Crystal & Space group & Theory & r2SCAN superconducting transition temperature from isotropic Eliashberg theory [K] \\
\hline
fluorite-type niobium dihydride & - & isotropic Eliashberg theory in r²SCAN & 1.0 \\
Ti$_{2}$MoAl & Fm-3m, cubic & isotropic Eliashberg theory in r²SCAN & 0.5 \\